Calculated properties

[r2SCAN with HSE06 band edges] monoclinic SrYF5 in C2/c, point defect S_F, 4e (0, 0.88, 0.25) (remark: further charges may be stable): transition level ε(3+/+) measured from the VBM = 2.82 eV, transition level ε(3+/+) measured down from the CBM = 6.67 eV, transition level ε(+/0) measured from the VBM = 3.78 eV, transition level ε(+/0) measured down from the CBM = 5.71 eV, transition level ε(0/−) measured from the VBM = 4.45 eV, transition level ε(0/−) measured down from the CBM = 5.03 eV